Relaxed structures from a DFT study of interstitial H near the interface of pseudomorphic Al0.5Ga0.5N on GaN(0001)

They can include metastable forms and reference structures, such as a clean host or a free molecule. Learned potentials proposed many of the starting structures, and made any amorphous part.

A periodic cell (Al40Ga120HN160, charge -1), relaxed in r2SCAN:
321
Lattice="12.7344 0 0 0 11.0283 0 0 0 25.6158" pbc="T T T"
N 3.187 1.842 0.672
N 6.369 1.837 0.725
N 9.549 1.835 0.679
N 12.732 1.844 0.718
N 1.591 4.593 0.669
N 4.779 4.592 0.716
N 7.958 4.594 0.677
N 11.143 4.592 0.716
N 3.188 7.353 0.712
N 6.37 7.356 0.671
N 9.549 7.357 0.717
N 12.73 7.351 0.666
N 1.594 10.116 0.713
N 4.777 10.111 0.671
N 7.961 10.11 0.726
N 11.138 10.111 0.671
Ga 1.598 0.932 1.339
Ga 4.768 0.914 1.345
Ga 11.139 0.914 1.345
Ga 3.177 3.677 1.342
Ga 9.546 3.671 1.34
Ga 1.587 6.43 1.328
Ga 4.787 6.434 1.337
Ga 7.954 6.431 1.338
Ga 11.143 6.434 1.337
Ga 3.19 9.196 1.341
Ga 6.359 9.189 1.345
Ga 12.728 9.189 1.329
Ga 7.965 0.921 1.356
Ga 0.008 3.684 1.354
Ga 6.373 3.678 1.352
Ga 9.559 9.195 1.357
N 1.594 0.945 3.277
N 4.769 0.915 3.3
N 7.961 0.916 3.305
N 11.145 0.915 3.3
N 0.005 3.688 3.303
N 3.179 3.686 3.296
N 6.371 3.671 3.302
N 9.548 3.668 3.295
N 1.59 6.436 3.272
N 4.795 6.426 3.275
N 7.957 6.429 3.292
N 11.128 6.426 3.275
N -0.001 9.191 3.273
N 3.184 9.193 3.28
N 6.36 9.191 3.3
N 9.558 9.193 3.307
Ga 0.002 1.848 3.937
Ga 3.182 1.849 3.94
Ga 6.364 1.831 3.939
Ga 9.555 1.832 3.943
Ga 4.777 4.596 3.933
Ga 7.96 4.592 3.938
Ga 11.14 4.596 3.933
Ga 3.196 7.346 3.905
Ga 12.723 7.347 3.908
Ga 6.368 7.352 3.937
Ga 9.55 7.351 3.933
Ga 1.591 10.129 3.906
Ga 7.958 10.104 3.942
Ga 1.593 4.618 3.96
Ga 4.76 10.102 3.962
Ga 11.16 10.102 3.962
N 3.257 7.312 5.819
N 12.661 7.313 5.821
N 1.591 10.2 5.82
N 6.365 1.824 5.895
N 9.553 1.825 5.897
N 3.191 1.867 5.893
N 12.727 1.867 5.891
N 1.592 4.643 5.911
N 4.79 4.584 5.888
N 7.959 4.588 5.894
N 11.128 4.585 5.889
N 6.382 7.352 5.89
N 9.536 7.351 5.888
N 4.74 10.091 5.912
N 7.959 10.101 5.897
N 11.178 10.091 5.912
Ga 1.591 0.949 6.51
Ga 4.76 0.903 6.526
Ga 7.959 0.908 6.527
Ga 11.158 0.903 6.525
Ga 0.008 3.705 6.526
Ga 3.175 3.705 6.526
Ga 6.367 3.663 6.525
Ga 9.551 3.663 6.525
Ga 4.793 6.425 6.511
Ga 7.959 6.432 6.526
Ga 11.124 6.425 6.511
Ga 6.347 9.191 6.525
Ga 9.57 9.191 6.525
Ga 1.592 6.561 6.558
Ga 0.107 9.133 6.558
Ga 3.074 9.131 6.559
H 1.594 8.275 7.19
N 1.591 0.917 8.481
N 4.783 0.925 8.487
N 7.959 0.92 8.49
N 11.135 0.925 8.487
N 3.188 3.669 8.488
N 6.368 3.68 8.487
N 9.549 3.68 8.485
N 12.73 3.668 8.491
N 1.592 6.386 8.541
N 4.773 6.435 8.481
N 7.959 6.435 8.486
N 11.144 6.435 8.481
N 3.225 9.215 8.545
N 6.374 9.191 8.487
N 9.544 9.191 8.489
N 12.693 9.215 8.541
Ga 3.186 1.832 9.11
Ga 6.367 1.843 9.116
Ga 9.551 1.844 9.114
Ga 12.732 1.831 9.113
Ga 1.593 4.573 9.131
Ga 4.771 4.598 9.113
Ga 7.96 4.599 9.112
Ga 11.145 4.598 9.113
Ga 0.011 7.359 9.115
Ga 3.173 7.358 9.118
Ga 6.364 7.355 9.111
Ga 9.554 7.354 9.113
Ga 1.591 10.098 9.118
Ga 4.796 10.121 9.131
Ga 7.958 10.107 9.116
Ga 11.124 10.121 9.13
N 3.188 1.837 11.075
N 6.366 1.84 11.081
N 9.551 1.843 11.076
N 12.73 1.834 11.081
N 1.594 4.583 11.095
N 4.773 4.594 11.08
N 7.961 4.599 11.074
N 11.14 4.594 11.08
N 3.183 7.35 11.09
N 0 7.353 11.084
N 6.369 7.354 11.075
N 9.548 7.352 11.08
N 1.589 10.111 11.09
N 4.789 10.117 11.095
N 7.957 10.109 11.082
N 11.133 10.117 11.094
Ga 1.593 0.92 11.703
Ga 4.776 0.922 11.718
Ga 7.96 0.921 11.702
Ga 11.138 0.922 11.718
Ga 3.184 3.671 11.716
Ga 6.369 3.68 11.701
Ga 9.548 3.678 11.711
Ga 12.733 3.673 11.706
Ga 1.59 6.428 11.709
Ga 4.776 6.435 11.703
Ga 7.957 6.434 11.71
Ga 11.144 6.435 11.702
Ga 3.188 9.194 11.698
Ga 6.369 9.189 11.718
Ga 9.549 9.191 11.708
Ga 12.729 9.192 11.709
N 1.624 0.94 13.663
N 4.745 0.904 13.689
N 7.991 0.938 13.661
N 11.11 0.904 13.689
N 0.029 3.694 13.664
N 3.155 3.657 13.688
N 6.4 3.696 13.659
N 9.519 3.659 13.684
N 1.561 6.415 13.685
N 7.928 6.416 13.683
N 4.809 6.452 13.662
N 11.172 6.451 13.662
N 3.216 9.21 13.661
N 6.338 9.171 13.689
N 9.58 9.208 13.665
N 12.702 9.174 13.685
Ga 0.001 1.839 14.274
Al 3.184 1.839 14.263
Ga 6.369 1.841 14.273
Al 9.55 1.84 14.262
Al 1.592 4.596 14.259
Ga 4.777 4.597 14.273
Al 7.959 4.597 14.26
Ga 11.143 4.597 14.273
Al 0.001 7.353 14.258
Ga 3.184 7.354 14.269
Al 6.368 7.352 14.262
Ga 9.551 7.353 14.273
Ga 1.593 10.11 14.269
Al 4.776 10.11 14.259
Ga 7.96 10.111 14.275
Al 11.143 10.11 14.259
N 3.151 1.819 16.16
N 9.517 1.821 16.159
N 0.03 1.856 16.236
N 6.398 1.857 16.235
N 1.559 4.576 16.157
N 4.806 4.613 16.234
N 7.926 4.577 16.158
N 11.172 4.613 16.235
N 6.335 7.333 16.159
N 12.701 7.334 16.157
N 3.214 7.37 16.233
N 9.58 7.37 16.235
N 1.622 10.127 16.233
N 4.743 10.091 16.158
N 7.989 10.128 16.236
N 11.109 10.091 16.158
Al 1.596 0.922 16.795
Ga 4.768 0.915 16.799
Al 7.963 0.923 16.796
Ga 11.134 0.915 16.799
Al 0.004 3.679 16.795
Ga 3.176 3.672 16.799
Al 6.372 3.68 16.796
Ga 9.543 3.673 16.8
Ga 1.584 6.43 16.797
Al 4.779 6.437 16.795
Ga 7.951 6.429 16.8
Al 11.147 6.437 16.795
Al 3.188 9.193 16.793
Ga 6.359 9.187 16.799
Al 9.555 9.194 16.795
Ga 12.727 9.187 16.797
N 1.627 0.94 18.689
N 7.994 0.941 18.69
N 0.035 3.697 18.689
N 6.403 3.697 18.69
N 4.811 6.454 18.689
N 11.178 6.454 18.689
N 3.219 9.212 18.688
N 9.586 9.211 18.689
N 4.744 0.901 18.759
N 11.11 0.901 18.76
N 3.152 3.658 18.759
N 9.518 3.658 18.76
N 1.56 6.416 18.758
N 7.927 6.415 18.76
N 6.335 9.172 18.76
N 12.702 9.173 18.759
Ga 0.007 1.843 19.328
Al 3.179 1.836 19.327
Ga 6.375 1.843 19.33
Al 9.546 1.836 19.329
Al 1.587 4.594 19.326
Ga 4.783 4.6 19.329
Al 7.955 4.593 19.329
Ga 11.15 4.6 19.329
Ga 3.191 7.357 19.328
Al 6.363 7.35 19.328
Ga 9.559 7.358 19.329
Al 12.73 7.351 19.327
Ga 1.599 10.114 19.328
Al 4.771 10.107 19.327
Ga 7.967 10.115 19.329
Al 11.138 10.107 19.328
N 3.148 1.818 21.218
N 9.515 1.818 21.22
N 1.556 4.575 21.217
N 7.924 4.575 21.219
N 6.332 7.333 21.218
N 12.698 7.332 21.217
N 4.74 10.09 21.218
N 11.107 10.09 21.218
N 0.031 1.857 21.288
N 6.399 1.857 21.29
N 4.808 4.614 21.288
N 11.173 4.614 21.288
N 3.216 7.371 21.288
N 9.582 7.372 21.289
N 1.623 10.129 21.288
N 7.99 10.129 21.289
Al 1.597 0.923 21.861
Ga 4.767 0.915 21.86
Al 7.964 0.922 21.864
Ga 11.133 0.915 21.86
Al 0.004 3.68 21.859
Ga 3.175 3.672 21.858
Al 6.372 3.679 21.862
Ga 9.541 3.671 21.862
Ga 1.583 6.429 21.858
Al 4.781 6.437 21.86
Ga 7.95 6.428 21.86
Al 11.146 6.437 21.86
Al 3.189 9.194 21.86
Ga 6.359 9.186 21.86
Al 9.555 9.194 21.861
Ga 12.725 9.186 21.859
N 0.036 3.698 23.75
N 1.628 0.944 23.752
N 4.742 0.901 23.815
N 7.995 0.94 23.756
N 11.107 0.901 23.815
N 3.15 3.658 23.812
N 6.405 3.696 23.754
N 9.516 3.655 23.817
N 1.557 6.414 23.812
N 7.925 6.413 23.815
N 4.814 6.454 23.752
N 11.177 6.454 23.752
N 3.221 9.213 23.75
N 6.334 9.172 23.815
N 9.586 9.213 23.752
N 12.699 9.172 23.813
Ga 0.004 1.844 24.388
Al 3.183 1.839 24.395
Ga 6.373 1.841 24.393
Al 9.548 1.836 24.4
Al 1.589 4.594 24.393
Ga 4.781 4.597 24.387
Al 7.956 4.593 24.398
Ga 11.148 4.597 24.387
Ga 3.19 7.356 24.384
Al 6.366 7.353 24.395
Ga 9.555 7.358 24.388
Al 12.731 7.351 24.392
Ga 1.597 10.115 24.385
Al 4.774 10.109 24.395
Ga 7.964 10.112 24.394
Al 11.139 10.109 24.395

A periodic cell (Al40Ga120HN160, net moment 1 μB), relaxed in r2SCAN:
321
Lattice="12.7344 0 0 0 11.0283 0 0 0 25.6158" pbc="T T T"
N 1.583 4.564 0.649
N 6.391 7.363 0.649
N 12.704 7.362 0.649
N 4.796 10.127 0.649
N 3.18 1.834 0.669
N 6.374 1.838 0.715
N 9.547 1.838 0.672
N 12.727 1.838 0.715
N 4.781 4.567 0.694
N 7.957 4.596 0.671
N 11.141 4.598 0.717
N 9.551 7.357 0.715
N 1.569 10.129 0.694
N 7.962 10.112 0.717
N 11.136 10.11 0.67
N 3.183 7.353 0.796
Ga 1.507 6.385 1.242
Ga 1.587 0.936 1.344
Ga 4.777 0.93 1.332
Ga 7.967 0.921 1.345
Ga 11.131 0.915 1.333
Ga 3.177 3.666 1.327
Ga 6.383 3.67 1.345
Ga 9.544 3.672 1.333
Ga 12.725 3.669 1.345
Ga 4.857 6.392 1.257
Ga 7.966 6.429 1.333
Ga 11.132 6.435 1.345
Ga 6.369 9.193 1.328
Ga 9.555 9.195 1.345
Ga 12.719 9.193 1.327
Ga 3.188 9.284 1.257
N 1.547 6.408 3.231
N 4.813 6.412 3.241
Ga 3.178 7.35 3.23
N 3.184 9.235 3.241
N 1.592 0.92 3.297
N 4.772 0.918 3.29
N 7.959 0.92 3.298
N 11.139 0.917 3.29
N 0.001 3.677 3.298
N 3.18 3.678 3.286
N 6.366 3.678 3.298
N 9.547 3.676 3.29
N 7.954 6.434 3.291
N 11.143 6.436 3.298
N 0 9.188 3.286
N 6.361 9.188 3.287
N 9.551 9.191 3.298
Ga 3.183 1.837 3.937
Ga 6.368 1.837 3.933
Ga 9.55 1.839 3.937
Ga 12.729 1.837 3.933
Ga 1.592 4.586 3.937
Ga 4.772 4.586 3.935
Ga 7.96 4.596 3.937
Ga 11.139 4.595 3.934
Ga 6.372 7.359 3.938
Ga 9.548 7.353 3.934
Ga 12.726 7.359 3.938
Ga 1.581 10.112 3.935
Ga 4.783 10.113 3.938
Ga 7.959 10.11 3.933
Ga 11.139 10.111 3.937
H 3.195 7.361 5.145
N 3.182 1.843 5.892
N 6.366 1.838 5.889
N 9.549 1.837 5.891
N 12.731 1.838 5.889
N 1.59 4.6 5.891
N 4.774 4.6 5.89
N 7.957 4.596 5.892
N 11.14 4.596 5.89
N 0.003 7.351 5.891
N 6.361 7.351 5.892
N 9.549 7.354 5.889
N 1.594 10.109 5.89
N 4.769 10.109 5.892
N 7.953 10.107 5.89
N 11.144 10.107 5.891
N 3.184 7.354 6.156
Ga 1.586 0.927 6.533
Ga 4.777 0.927 6.533
Ga 7.958 0.918 6.531
Ga 11.139 0.918 6.531
Ga 3.182 3.678 6.538
Ga 6.37 3.671 6.532
Ga 9.549 3.675 6.531
Ga 12.727 3.671 6.532
Ga 7.964 6.433 6.532
Ga 11.134 6.433 6.532
Ga 6.366 9.191 6.538
Ga 9.548 9.191 6.531
Ga 12.733 9.191 6.538
Ga 1.535 6.402 6.595
Ga 4.831 6.401 6.599
Ga 3.181 9.258 6.599
N 1.589 0.92 8.49
N 4.775 0.92 8.488
N 7.957 0.918 8.488
N 11.141 0.919 8.486
N 3.182 3.678 8.492
N 6.365 3.676 8.489
N 9.55 3.677 8.486
N 12.733 3.676 8.489
N 1.58 6.428 8.527
N 4.785 6.427 8.532
N 7.958 6.435 8.487
N 11.141 6.434 8.489
N 0.001 9.19 8.491
N 3.182 9.204 8.533
N 6.364 9.19 8.492
N 9.549 9.19 8.488
Ga 3.183 1.838 9.127
Ga 6.367 1.838 9.127
Ga 9.55 1.839 9.122
Ga 12.729 1.838 9.127
Ga 1.589 4.585 9.144
Ga 4.775 4.583 9.147
Ga 7.959 4.596 9.124
Ga 11.139 4.595 9.127
Ga 3.181 7.352 9.146
Ga 6.377 7.357 9.144
Ga 9.548 7.352 9.127
Ga 12.724 7.356 9.143
Ga 1.58 10.117 9.147
Ga 4.784 10.118 9.145
Ga 7.958 10.11 9.127
Ga 11.14 10.111 9.124
N 3.183 1.839 11.082
N 6.363 1.837 11.086
N 9.55 1.84 11.078
N 12.729 1.837 11.086
N 1.591 4.593 11.093
N 4.771 4.59 11.099
N 7.959 4.597 11.08
N 11.138 4.595 11.085
N 3.179 7.351 11.098
N 6.37 7.356 11.093
N 9.546 7.351 11.086
N 12.731 7.356 11.092
N 1.583 10.11 11.099
N 4.779 10.113 11.094
N 7.955 10.108 11.085
N 11.142 10.111 11.08
Ga 1.59 0.923 11.718
Ga 4.772 0.921 11.729
Ga 7.959 0.92 11.711
Ga 11.137 0.918 11.722
Ga 3.179 3.672 11.732
Ga 6.37 3.676 11.717
Ga 9.546 3.675 11.721
Ga 12.73 3.676 11.717
Ga 1.586 6.431 11.73
Ga 4.776 6.433 11.719
Ga 7.958 6.431 11.728
Ga 11.139 6.433 11.717
Ga 3.183 9.194 11.72
Ga 6.367 9.191 11.732
Ga 9.55 9.191 11.712
Ga 12.726 9.191 11.732
N 1.622 0.939 13.671
N 4.742 0.903 13.695
N 7.989 0.938 13.666
N 11.11 0.901 13.69
N 0.029 3.695 13.67
N 3.151 3.658 13.697
N 6.399 3.695 13.67
N 9.518 3.658 13.69
N 1.558 6.415 13.696
N 7.927 6.415 13.694
N 4.806 6.452 13.672
N 11.172 6.451 13.669
N 3.214 9.21 13.672
N 6.335 9.173 13.697
N 9.581 9.209 13.667
N 12.7 9.173 13.696
Al 3.182 1.839 14.274
Ga 6.368 1.839 14.282
Al 9.549 1.839 14.267
Ga 12.733 1.839 14.282
Al 1.589 4.595 14.272
Ga 4.776 4.596 14.283
Al 7.959 4.595 14.27
Ga 11.141 4.596 14.282
Ga 3.183 7.353 14.284
Al 6.367 7.353 14.272
Ga 9.55 7.354 14.282
Al 12.732 7.353 14.272
Ga 1.591 10.111 14.283
Al 4.774 10.11 14.272
Ga 7.96 10.111 14.282
Al 11.14 10.11 14.27
N 3.149 1.819 16.169
N 9.516 1.819 16.162
N 0.028 1.856 16.241
N 6.395 1.856 16.241
N 1.557 4.577 16.167
N 4.803 4.613 16.243
N 7.924 4.576 16.165
N 11.17 4.613 16.241
N 6.332 7.333 16.167
N 12.7 7.333 16.167
N 3.212 7.37 16.243
N 9.579 7.37 16.241
N 1.62 10.127 16.243
N 4.74 10.09 16.167
N 7.987 10.127 16.241
N 11.108 10.091 16.165
Al 1.594 0.922 16.801
Ga 4.766 0.914 16.805
Al 7.962 0.922 16.799
Ga 11.132 0.915 16.803
Al 0.002 3.679 16.801
Ga 3.174 3.673 16.806
Al 6.37 3.679 16.801
Ga 9.541 3.671 16.803
Ga 1.582 6.429 16.806
Al 4.778 6.436 16.802
Ga 7.949 6.429 16.805
Al 11.145 6.436 16.801
Al 3.186 9.193 16.802
Ga 6.358 9.186 16.806
Al 9.553 9.193 16.8
Ga 12.725 9.186 16.805
N 1.625 0.939 18.695
N 7.993 0.94 18.693
N 0.034 3.697 18.695
N 6.4 3.697 18.695
N 4.808 6.455 18.697
N 11.176 6.454 18.695
N 3.217 9.21 18.697
N 9.584 9.211 18.693
N 4.742 0.9 18.765
N 11.108 0.901 18.763
N 3.15 3.659 18.767
N 9.517 3.657 18.762
N 1.559 6.416 18.767
N 7.925 6.415 18.765
N 6.333 9.172 18.767
N 12.701 9.172 18.767
Ga 0.004 1.842 19.327
Al 3.178 1.836 19.325
Ga 6.374 1.842 19.327
Al 9.545 1.836 19.328
Al 1.585 4.594 19.33
Ga 4.782 4.601 19.33
Al 7.954 4.593 19.326
Ga 11.147 4.599 19.327
Al 6.361 7.349 19.33
Al 12.729 7.349 19.33
Ga 3.189 7.357 19.332
Ga 9.556 7.358 19.326
Ga 1.598 10.114 19.33
Al 4.769 10.107 19.331
Ga 7.966 10.115 19.327
Al 11.135 10.108 19.326
N 3.146 1.817 21.216
N 9.514 1.818 21.22
N 1.553 4.577 21.224
N 7.924 4.574 21.218
N 6.329 7.33 21.225
N 12.698 7.33 21.224
N 4.736 10.089 21.225
N 11.103 10.091 21.218
N 0.028 1.856 21.288
N 6.398 1.856 21.288
N 4.806 4.615 21.295
N 11.17 4.613 21.287
N 3.213 7.371 21.299
N 9.581 7.372 21.287
N 1.623 10.127 21.295
N 7.99 10.129 21.288
Ga 4.766 0.918 21.85
Ga 3.173 3.669 21.847
Ga 6.361 9.188 21.848
Ga 12.72 9.188 21.848
Al 1.593 0.925 21.852
Al 7.963 0.922 21.856
Ga 11.131 0.915 21.855
Al 6.374 3.678 21.852
Ga 9.54 3.67 21.855
Al 12.732 3.678 21.852
Ga 1.582 6.429 21.859
Al 4.778 6.437 21.862
Ga 7.952 6.426 21.85
Al 11.142 6.434 21.852
Al 3.186 9.192 21.862
Al 9.553 9.194 21.855
N 1.624 0.946 23.745
N 0.028 3.695 23.745
N 6.408 3.695 23.745
N 11.172 6.452 23.745
N 4.741 0.905 23.808
N 7.995 0.94 23.751
N 11.105 0.9 23.814
N 3.147 3.651 23.805
N 9.515 3.656 23.815
N 1.557 6.415 23.832
N 7.927 6.411 23.808
N 4.807 6.456 23.768
N 3.218 9.209 23.768
N 6.337 9.174 23.806
N 9.585 9.211 23.75
N 12.692 9.174 23.805
Al 3.179 1.834 24.385
Ga 6.375 1.841 24.379
Al 9.546 1.838 24.39
Ga 12.733 1.842 24.379
Al 1.584 4.578 24.369
Ga 4.782 4.581 24.359
Al 7.957 4.594 24.387
Ga 11.143 4.598 24.38
Ga 3.187 7.355 24.39
Al 6.378 7.358 24.369
Ga 9.554 7.356 24.379
Al 12.714 7.357 24.369
Ga 1.58 10.123 24.359
Al 4.785 10.117 24.369
Ga 7.967 10.115 24.381
Al 11.133 10.11 24.388

A periodic cell (Al40Ga120HN160, net moment 1 μB), relaxed in r2SCAN:
321
Lattice="12.7344 0 0 0 11.0283 0 0 0 25.6158" pbc="T T T"
N 0.001 1.841 0.721
N 3.184 1.839 0.675
N 6.37 1.84 0.723
N 9.549 1.838 0.677
N 1.591 4.594 0.675
N 4.778 4.596 0.72
N 7.958 4.595 0.677
N 11.144 4.596 0.72
N 3.187 7.354 0.72
N 6.367 7.353 0.675
N 9.552 7.355 0.72
N 12.732 7.352 0.674
N 1.594 10.113 0.72
N 4.775 10.11 0.675
N 7.961 10.111 0.723
N 11.14 10.11 0.675
Ga 1.597 0.926 1.34
Ga 4.77 0.917 1.333
Ga 7.965 0.923 1.346
Ga 11.138 0.917 1.333
Ga 0.005 3.681 1.345
Ga 3.179 3.675 1.332
Ga 6.373 3.68 1.345
Ga 9.546 3.674 1.333
Ga 1.587 6.43 1.328
Ga 4.783 6.436 1.34
Ga 7.954 6.431 1.332
Ga 11.146 6.436 1.34
Ga 3.19 9.195 1.34
Ga 6.362 9.188 1.333
Ga 9.556 9.194 1.345
Ga 12.729 9.189 1.328
N 1.594 0.928 3.293
N 4.773 0.919 3.293
N 7.961 0.92 3.3
N 11.141 0.919 3.293
N 0.002 3.68 3.299
N 3.182 3.678 3.292
N 6.37 3.677 3.3
N 9.549 3.675 3.292
N 1.59 6.433 3.285
N 4.782 6.433 3.292
N 7.957 6.432 3.291
N 11.14 6.433 3.292
N 3.186 9.193 3.293
N 6.365 9.19 3.293
N 9.553 9.192 3.3
N 12.732 9.191 3.286
Ga -0.001 1.84 3.927
Ga 3.185 1.841 3.931
Ga 6.367 1.837 3.928
Ga 9.552 1.838 3.932
Ga 1.593 4.599 3.932
Ga 4.776 4.595 3.927
Ga 7.96 4.596 3.931
Ga 11.141 4.595 3.927
Ga 3.187 7.351 3.913
Ga 6.369 7.353 3.93
Ga 9.55 7.352 3.927
Ga 12.732 7.352 3.917
Ga 1.591 10.115 3.913
Ga 4.775 10.11 3.932
Ga 7.958 10.109 3.929
Ga 11.145 10.11 3.932
N 3.186 1.844 5.888
N 6.367 1.836 5.887
N 9.551 1.837 5.889
N 12.732 1.844 5.886
N 1.592 4.6 5.89
N 4.779 4.593 5.886
N 7.959 4.595 5.888
N 11.139 4.593 5.886
N 3.205 7.34 5.863
N 12.713 7.341 5.865
N 6.371 7.353 5.888
N 9.547 7.353 5.886
N 1.591 10.136 5.863
N 4.773 10.109 5.89
N 7.959 10.109 5.887
N 11.146 10.109 5.89
Ga 1.591 0.93 6.519
Ga 4.775 0.919 6.522
Ga 7.959 0.918 6.522
Ga 11.144 0.919 6.522
Ga 3.185 3.681 6.522
Ga 6.368 3.674 6.521
Ga 9.55 3.674 6.521
Ga 12.733 3.681 6.522
Ga 1.592 6.444 6.517
Ga 4.783 6.429 6.519
Ga 7.959 6.433 6.522
Ga 11.134 6.43 6.519
Ga 0.008 9.187 6.517
Ga 3.175 9.187 6.517
Ga 6.366 9.191 6.522
Ga 9.551 9.19 6.521
H 1.593 8.273 7.359
N 1.591 0.92 8.48
N 4.779 0.922 8.479
N 7.958 0.92 8.482
N 11.139 0.922 8.479
N 3.186 3.673 8.479
N 6.367 3.678 8.481
N 9.55 3.678 8.478
N 12.732 3.673 8.481
N 1.592 6.414 8.498
N 4.776 6.433 8.479
N 7.959 6.435 8.479
N 11.141 6.433 8.48
N 3.2 9.201 8.501
N 6.37 9.191 8.479
N 9.547 9.191 8.481
N 12.717 9.201 8.498
Ga 3.187 1.837 9.113
Ga 6.368 1.841 9.115
Ga 9.55 1.842 9.113
Ga 12.731 1.835 9.115
Ga 1.593 4.579 9.121
Ga 4.774 4.595 9.115
Ga 7.96 4.598 9.112
Ga 11.141 4.595 9.115
Ga 3.187 7.349 9.124
Ga 6.368 7.354 9.113
Ga 9.549 7.353 9.115
Ga 12.731 7.351 9.121
Ga 1.59 10.114 9.124
Ga 4.791 10.118 9.121
Ga 7.958 10.11 9.116
Ga 11.129 10.118 9.121
N 3.186 1.839 11.069
N 6.365 1.838 11.075
N 9.552 1.841 11.069
N 12.731 1.836 11.075
N 1.594 4.592 11.075
N 4.773 4.594 11.075
N 7.961 4.598 11.068
N 11.14 4.594 11.075
N 0.001 7.353 11.074
N 3.182 7.351 11.08
N 6.369 7.354 11.069
N 9.548 7.352 11.075
N 1.589 10.109 11.08
N 4.781 10.113 11.075
N 7.956 10.109 11.075
N 11.141 10.113 11.075
Ga 1.593 0.922 11.705
Ga 4.774 0.92 11.715
Ga 7.96 0.921 11.702
Ga 11.139 0.92 11.715
Ga -0.001 3.676 11.704
Ga 3.183 3.674 11.715
Ga 6.369 3.678 11.702
Ga 9.548 3.676 11.712
Ga 1.589 6.43 11.714
Ga 4.778 6.434 11.704
Ga 7.957 6.433 11.712
Ga 11.142 6.434 11.704
Ga 3.186 9.193 11.703
Ga 6.367 9.189 11.715
Ga 9.55 9.191 11.705
Ga 12.73 9.191 11.714
N 1.623 0.939 13.657
N 4.745 0.903 13.681
N 7.99 0.938 13.656
N 11.111 0.902 13.681
N 0.031 3.695 13.657
N 3.153 3.658 13.681
N 6.399 3.696 13.655
N 9.519 3.659 13.679
N 1.561 6.415 13.68
N 7.928 6.416 13.679
N 4.808 6.452 13.657
N 11.173 6.452 13.657
N 3.216 9.21 13.657
N 6.337 9.173 13.681
N 9.582 9.209 13.657
N 12.703 9.173 13.68
Ga 0.001 1.84 14.275
Al 3.184 1.839 14.263
Ga 6.369 1.84 14.274
Al 9.551 1.839 14.261
Al 1.592 4.596 14.261
Ga 4.777 4.596 14.274
Al 7.959 4.596 14.261
Ga 11.143 4.596 14.274
Al 0 7.353 14.261
Ga 3.185 7.354 14.273
Al 6.368 7.353 14.262
Ga 9.552 7.353 14.274
Ga 1.593 10.111 14.273
Al 4.776 10.11 14.261
Ga 7.96 10.111 14.274
Al 11.142 10.11 14.261
N 3.151 1.82 16.157
N 9.518 1.82 16.156
N 0.03 1.856 16.233
N 6.397 1.856 16.232
N 1.559 4.577 16.156
N 4.805 4.613 16.232
N 7.926 4.577 16.156
N 11.172 4.613 16.232
N 6.335 7.334 16.157
N 12.701 7.334 16.156
N 3.213 7.37 16.231
N 9.58 7.37 16.232
N 1.622 10.127 16.232
N 4.743 10.091 16.156
N 7.989 10.128 16.232
N 11.11 10.091 16.156
Al 1.596 0.922 16.797
Ga 4.768 0.915 16.801
Al 7.963 0.923 16.797
Ga 11.134 0.915 16.801
Al 0.004 3.68 16.797
Ga 3.176 3.672 16.801
Al 6.372 3.68 16.797
Ga 9.543 3.672 16.801
Ga 1.584 6.429 16.801
Al 4.78 6.437 16.797
Ga 7.951 6.429 16.802
Al 11.147 6.437 16.797
Al 3.188 9.194 16.796
Ga 6.359 9.187 16.801
Al 9.555 9.194 16.797
Ga 12.726 9.186 16.801
N 1.627 0.94 18.69
N 7.994 0.94 18.69
N 0.035 3.697 18.69
N 6.403 3.697 18.69
N 4.811 6.454 18.69
N 11.178 6.454 18.69
N 3.219 9.211 18.69
N 9.586 9.211 18.69
N 4.744 0.901 18.76
N 11.111 0.901 18.76
N 3.152 3.658 18.76
N 9.519 3.658 18.76
N 1.56 6.416 18.76
N 7.927 6.415 18.76
N 6.335 9.172 18.76
N 12.702 9.172 18.76
Ga 0.008 1.843 19.33
Al 3.179 1.836 19.329
Ga 6.375 1.843 19.33
Al 9.546 1.836 19.329
Al 1.587 4.593 19.329
Ga 4.783 4.6 19.33
Al 7.955 4.593 19.329
Ga 11.15 4.6 19.33
Ga 3.191 7.357 19.33
Al 6.363 7.35 19.329
Ga 9.559 7.357 19.33
Al 12.73 7.35 19.329
Ga 1.6 10.114 19.33
Al 4.771 10.107 19.329
Ga 7.967 10.115 19.33
Al 11.138 10.107 19.329
N 3.148 1.818 21.221
N 9.515 1.818 21.221
N 1.557 4.575 21.221
N 7.924 4.575 21.221
N 6.332 7.333 21.221
N 12.699 7.332 21.221
N 4.74 10.09 21.221
N 11.107 10.09 21.221
N 0.032 1.857 21.291
N 6.399 1.857 21.291
N 4.807 4.614 21.291
N 11.174 4.614 21.291
N 3.215 7.371 21.291
N 9.582 7.371 21.291
N 1.623 10.128 21.291
N 7.991 10.129 21.291
Al 1.597 0.923 21.861
Ga 4.767 0.915 21.86
Al 7.964 0.923 21.862
Ga 11.134 0.915 21.86
Al 0.005 3.68 21.861
Ga 3.175 3.672 21.86
Al 6.372 3.68 21.861
Ga 9.542 3.672 21.86
Ga 1.583 6.429 21.86
Al 4.78 6.437 21.861
Ga 7.95 6.429 21.86
Al 11.147 6.437 21.861
Al 3.188 9.194 21.861
Ga 6.359 9.186 21.86
Al 9.555 9.194 21.861
Ga 12.726 9.186 21.86
N 1.628 0.942 23.755
N 4.742 0.9 23.818
N 7.995 0.941 23.756
N 11.108 0.9 23.818
N 0.036 3.698 23.755
N 3.15 3.657 23.817
N 6.404 3.698 23.756
N 9.517 3.657 23.819
N 1.558 6.414 23.818
N 7.925 6.414 23.818
N 4.812 6.455 23.755
N 11.178 6.455 23.755
N 3.22 9.212 23.755
N 6.334 9.171 23.818
N 9.587 9.212 23.755
N 12.7 9.172 23.818
Ga 0.005 1.843 24.385
Al 3.182 1.838 24.393
Ga 6.373 1.842 24.387
Al 9.548 1.837 24.395
Al 1.589 4.594 24.393
Ga 4.781 4.598 24.385
Al 7.957 4.594 24.394
Ga 11.148 4.598 24.385
Ga 3.189 7.356 24.384
Al 6.365 7.352 24.393
Ga 9.556 7.356 24.385
Al 12.732 7.351 24.392
Ga 1.597 10.114 24.384
Al 4.774 10.109 24.393
Ga 7.964 10.113 24.387
Al 11.14 10.109 24.393
